Calculated properties

CCSD(T)//PBE0-D3(BJ) gives the gas-phase reaction GeMe3(NMe2) → GeMe2(NMe2) + Me a BDE at 298 K of 325.8 kJ mol⁻¹.